At the PBE level, ScAlO3 in R32 (+2.4% uniaxial strain along [0001]) (remark: doubtful) shows a hole mass (harmonic mean over directions) of 1.341 m_e.
According to LDA, Ge₈S₃Se₄Te in Pm (shear strain of +4.5% between the [001] and [010] directions) has a hole mass (harmonic mean over directions) of 0.481 m_e.
At the PBE level, Ba2ZnS3 in Pnma (-1.5% biaxial strain in the (001) plane, other dimensions held) shows a hole mass (harmonic mean over directions) of 0.709 m_e, an energy relative to the unstrained cell of 4.211 meV/atom and a mean in-plane stress, positive in tension of -1.582 GPa.
According to PBE+D3(BJ), Sn₃S₅Se in P3m1 ((0001)-plane biaxial strain: -0.75%) has a hole mass (harmonic mean over directions) of 0.514 m_e, an energy relative to the unstrained cell of 1.202 meV/atom and a mean in-plane stress, positive in tension of -1.092 GPa.
At the r²SCAN level, Ga4Al2P3As3 in P3m1 (+1% uniaxial strain along [11-20]) shows a hole mass (harmonic mean over directions) of 0.261 m_e, an energy relative to the unstrained cell of 0.845 meV/atom and a uniaxial stress, positive in tension of 1.310 GPa.
According to PBE+D3(BJ), Li₂CuF₄ in P2₁/c has a hole mass (harmonic mean over directions) of 5.491 m_e and a largest spin moment on one atom of 0.659 μB.
According to LDA, Ga₃AlPAs₃ in Amm2 has a hole mass (harmonic mean over directions) of 0.145 m_e.
At the PBE level, SnWO₅ in I4mm (remark: doubtful) shows a hole mass (harmonic mean over directions) of 1.575 m_e.
According to PBEsol, ZrSi₃O₈ in C2 (remark: doubtful) has a hole mass (harmonic mean over directions) of 3.509 m_e.
According to PBEsol, vacancy-ordered double perovskite Cs₂SnCl₆ (+2.4% uniaxial strain parallel to [001]) (remark: doubtful) has a hole mass (harmonic mean over directions) of 1.646 m_e.
At the LAK level, InBN₂ in P3m1 shows a hole mass (harmonic mean over directions) of 0.414 m_e.
At the PBE level, Na₂HgO₂ in I4/mmm (remark: doubtful) shows a hole mass (harmonic mean over directions) of 1.947 m_e.
At the PW91 level, MgCdSnO₃ in P3m1 (remark: doubtful: the gap is so narrow that the bands may be inverted) shows a hole mass (harmonic mean over directions) of 1.305 m_e.
According to optB88-vdW, ScN in P6₃/mmc (+1.5% (0001) biaxial strain, out-of-plane dimension fixed) has a hole mass (harmonic mean over directions) of 0.354 m_e, an energy relative to the unstrained cell of 7.018 meV/atom and a mean in-plane stress, positive in tension of 5.353 GPa.
According to LDA, Cu2ScAlO4 in C2/m (remark: doubtful) has a hole mass (harmonic mean over directions) of 1.053 m_e.
According to LDA, Zr₃Si₃N₈ in R3 ((0001)-plane biaxial strain: -4.5%) has a hole mass (harmonic mean over directions) of 1.844 m_e.
At the PBE level, ordered Zr₀.₂₅Ti₀.₇₅O₂ in Immm ((001)-plane biaxial strain: +2%) shows a hole mass (harmonic mean over directions) of 2.224 m_e.
At the r²SCAN level, Sc5InN6 in Cmmm (remark: doubtful) shows a hole mass (harmonic mean over directions) of 0.521 m_e.
At the rev-vdW-DF2 level, a two-dimensional structure of PtPdS₄ (remark: doubtful) shows a hole mass (harmonic mean over directions) of 1.089 m_e.
According to PBEsol+D3, a two-dimensional structure of GaTe (uniaxial strain ε_yy = +2%, y in-plane and ⊥ shortest lattice vector) has a hole mass (harmonic mean over directions) of 0.324 m_e.
According to r²SCAN, tetragonal ZrO₂ (under 5 GPa pressure) (remark: doubtful) has a hole mass (harmonic mean over directions) of 1.570 m_e.
According to mBJ, MgCd₂ZnS₄ in P3m1 (+0.8% uniaxial strain parallel to [11-20]) has a hole mass (harmonic mean over directions) of 0.805 m_e.
According to PBEsol, Pb2ZrTiO6 in P4mm (-1.2% biaxial strain in the (001) plane) has a hole mass (harmonic mean over directions) of 0.495 m_e.
At the RPBE level, LaYTa₂O₈ in C2 shows a hole mass (harmonic mean over directions) of 2.101 m_e.
According to RPBE, MgInAlO4 in R3m (at 1.5 GPa) has a hole mass (harmonic mean over directions) of 2.586 m_e.
According to r²SCAN, Pb₂SnTiO₆ in Pmm2 (shear strain of +4.5% between the [100] and [010] directions) (remark: doubtful) has a hole mass (harmonic mean over directions) of 0.689 m_e.
At the PBE+U level, Pb2HfTiO6 in Fm-3m shows a hole mass (harmonic mean over directions) of 0.480 m_e.
At the PBEsol level, Ag2CdSiSe4 in I-4 shows a hole mass (harmonic mean over directions) of 0.823 m_e.
According to PBEsol, marcasite FeS2 in Pnnm (remark: doubtful) has a hole mass (harmonic mean over directions) of 0.839 m_e.
According to PBE, K₂PtC₂ in P-3m1 ((0001)-plane biaxial strain: +1%) (remark: doubtful) has a hole mass (harmonic mean over directions) of 0.500 m_e.
According to revTPSS, a two-dimensional structure of As (uniaxial strain ε_yy = +3%, y in-plane and ⊥ shortest lattice vector) has a hole mass (harmonic mean over directions) of 0.150 m_e, an energy relative to the unstrained cell of 1.379 meV/atom and a uniaxial stress, positive in tension of 0.367 N/m.
At the LDA level, Sc2GeSb2Se7 in P-3m1 (+1.5% biaxial strain in the (0001) plane, other dimensions held) (remark: doubtful) shows a hole mass (harmonic mean over directions) of 0.817 m_e.